α-zinc pyrovanadate in C2/c, no. 15, -1.5% uniaxial strain along [001] by DFT (r2SCAN) -> lowest optical phonon frequency at Γ (imaginary shown as negative) 71.16 1/cm, mean high-frequency relative permittivity 4.155, isotropically averaged refractive index n(λ → ∞) 2.038